DFT results

| Formula | Space group | System | Theory | Remark | Result |
|---|---|---|---|---|---|
| CaAl2Si2-type BaCd2As2 | - | 2 GPa | r²SCAN | - | cell volume per atom 27 Å³/atom |
| monoclinic InAl4BiSb4 | Cm | - | PET-MAD-S 1.6+D3(BJ) (machine-learned potential) | - | cell volume per atom 31 Å³/atom |
| TiSnPtSe6 | P3m1 | - | rVV10 | - | enthalpy of formation -0.6 eV atom⁻¹ |
| Ir3S8 | R-3 | - | PET-OMAD-S (machine-learned potential) | - | bulk modulus B_0 108 GPa |
| tetragonal LiAgAl2Se4 | I-42m | - | WC | doubtful | harmonic mean of the directional hole effective masses 0.899 m_e |
| cubic Ir3In | Pm-3m | - | SG4 | - | bulk modulus B_0 285 GPa |
| tetragonal ZnTl2SnSb4 | I-42m | - | MACE-MPA-0 (machine-learned potential) | - | enthalpy of formation 0.0 eV atom⁻¹ |
| FeAgNi | I4mm | - | BLYP | - | net magnetic moment μ 1.1 μ_B/atom |